DFT results

Tm2OS2 [P21/c] / r2SCAN / average volume per atom: 18.3 Å^3/atom